PET-MAD-S 1.6 (machine-learned potential) gives TiWSi4 [Amm2] an average volume per atom of 14 A^3/atom.

GGA-PBEsol predicts that LaLuCO [R3m] (+1.5% uniaxial strain along [0001]) has a unit-cell parameter a of 3.539 Å, a lattice parameter c of 17.86 Å, a density of 8.790 g/cm^3, a mean distance to the closest neighbouring atom of 2.443 Å, a minimum distance from C to its nearest neighbors of 2.470 Å and a longest C bond length in the first coordination shell of 2.515 Å.

SCAN predicts that Ge4SSeTe2 [Pm] (-2.4% biaxial strain in the (001) plane) has a calculated band-gap energy of 0.0 eV.

GGA-PBE gives CdSiN2 [P-6m2] an average DOS within approximately ±0.2 eV of the Fermi level of 0.463 states/eV per atom and an average vF of 3.908 10⁵ m/s.

GGA-PBEsol predicts that cadmium nickel oxide (CdNiO2) [Pmmm] has a net magnetization of 0.0 μB/atom.

GGA-PBEsol gives Pt2Mo-type VNi2 [Immm] (+2% uniaxial strain along [100], other dimensions held) (remark: without LO-TO splitting) a maximum zone-center phonon frequency (no LO-TO splitting) of 268 1/cm.

r2SCAN meta-GGA gives a free-standing 2D crystal of Ti2Sn2SSe7 a work function of 5.9 eV.

GGA-PBE predicts that GaBAsSb [R3m] has a lowest zone-centre optic mode frequency (negative when imaginary) of 71.93 1/cm.

MACE-MPA-0 (machine-learned potential) predicts that calcium sulfide (CaS2) [I4/mmm] has a c11 of 97.71 GPa, a c12 of 42.97 GPa, a c13 of -3.27 GPa, a c33 of 35.05 GPa and a c44 of -5.90 GPa.

rev-vdW-DF2 gives PbSb2Te4 [R-3m] a calculated minimum direct band gap of 0.166 eV.

Stillinger-Weber (force field) predicts that Zn5SeTe4 [R3m] has a lowest zone-centre optic mode frequency (negative when imaginary) of 36.16 1/cm.

GGA-PBE predicts that Ag [Im-3m] has a density of 9.928 g/cm^3, a mean distance to the closest neighbouring atom of 2.862 Å, a unit-cell parameter a of 3.304 Å and a ⟨d⟩ from the Ag site to its 8 NNs of 2.862 Å. Measurements on Ag (Fm-3m) find a density of 10.5 g/cm³ (pure).

HSE06 hybrid DFT predicts that gold iron selenide (AuFeSe2) [Amm2] has a largest on-site spin moment of 3.294 μ_B.

GFN1-xTB (tight binding) gives Ga4Al3As6P [I-4m2] a GH of 30.59 GPa, a Hill-averaged Young's modulus of 78.52 GPa, a c11 of 107.7 GPa, a c12 of 27.99 GPa, a c13 of 46.70 GPa and a c33 of 85.80 GPa.

r2SCAN meta-GGA predicts that hafnium titanium nitride (HfTiN2) [P-6m2] (remark: doubtful) has an enthalpy of formation of -1.9 eV atom⁻¹.

GGA-PBE gives B3 AlP (-2% biaxial strain in the (110) plane) (remark: without LO-TO splitting) a maximum zone-center phonon frequency (no LO-TO splitting) of 445 1/cm. Experimentally, unstrained AlP (F-43m) has a zone-centre TO phonon of 54.6 meV (300 K).

PET-MAD-S 1.6 (machine-learned potential) predicts that indium gallium aluminum arsenide (InGaAlAs3) [P3m1] (remark: without LO-TO splitting) has a maximum zone-center phonon frequency (no LO-TO splitting) of 364 1/cm.

GGA-PBEsol predicts that Zn2HfSnO6 [R3] (+1.2% biaxial strain in the (11-20) plane) has an E_strained − E_unstrained of 2.714 meV atom⁻¹ and a mean in-plane normal stress in the tension-positive convention of 3.322 GPa.

DFT-LDA gives Au2Bi5 intermetallic [I4/mmm] (at 8 GPa) an average DOS within approximately ±0.2 eV of the Fermi level of 0.514 states/eV per atom.

MACE-MPA-0 (machine-learned potential) predicts that HfWO5 [C2] (+2.4% biaxial strain in the (100) plane) has an E_strained − E_unstrained of 10.31 meV atom⁻¹ and a mean in-plane normal stress in the tension-positive convention of 5.144 GPa.

GGA-PBE predicts that ZrNb7N8 [C2/m] (+2% biaxial strain in the (010) plane) has an average DOS within approximately ±0.4 eV of the Fermi level of 0.393 states/eV per atom, an E_strained − E_unstrained of 12.52 meV atom⁻¹ and a mean in-plane normal stress in the tension-positive convention of 8.980 GPa.

GGA-PBE gives bismuth oxide (Bi2O3) [P-3m1] (at 3 GPa) a unit-cell parameter a of 3.864 Å, a lattice parameter c of 5.958 Å, a density of 10.04 g/cm^3, a mean distance to the closest neighbouring atom of 2.389 Å, a minimum distance from Bi to its nearest neighbors of 2.322 Å and a longest Bi bond length in the first coordination shell of 2.353 Å. Measurements on Bi2O3 (α (bismite), P21/c) at ambient pressure find a density of 9.371 g/cm³ (X-ray).

PBE+U predicts that LaBMnO5 [P31] has a calculated lowest unoccupied minus highest occupied band energy on the Brillouin-zone sampling grid (can exceed the band gap, 0 if smaller than 0.1 eV) of 0.92 eV.

PBE+U predicts that strontium vanadium oxide (Sr2V6O13) [Cm] has an enthalpy of formation of -2.7 eV atom⁻¹.

GGA-PBE predicts that wurtzite ZnO (+2.4% uniaxial strain along [0001]) has a mean transverse normal strain of -0.721 %.

r2SCAN meta-GGA predicts that Ga5P4As [I-4] (remark: without LO-TO splitting) has a maximum zone-center phonon frequency (no LO-TO splitting) of 389 1/cm.

PET-MAD-S 1.6+D3(BJ) (machine-learned potential) gives tungsten molybdenum sulfide (W3MoS8) [Imm2] (-4.5% uniaxial strain along [100]) an average volume per atom of 17 A^3/atom.

GGA-PBEsol predicts that tungsten molybdenum oxide (WMoO6) [P4cc] (+1% biaxial strain in the (001) plane) has an average volume per atom of 14 A^3/atom.

PET-OMAD-S+D3(BJ) (machine-learned potential) gives CuAu-I-type Ga2SbAs (+1.5% biaxial strain in the (100) plane) a lowest zone-centre optic mode frequency (negative when imaginary) of 65.05 1/cm.

GGA-PBEsol gives iron nickel boride (FeNiB2) [Pmc21] (+0.75% biaxial strain in the (001) plane) an E_strained − E_unstrained of 1.292 meV atom⁻¹ and a mean in-plane normal stress in the tension-positive convention of 3.783 GPa.

rev-vdW-DF2 gives SnGe3Te4 [Pm] (-2% biaxial strain in the (001) plane) (remark: doubtful) an average DOS within approximately ±0.2 eV of the Fermi level of 0.071 states/eV per atom.

GGA-PBE gives BaSrP4O12 [P2/m] a calculated minimum direct band gap of 5.350 eV.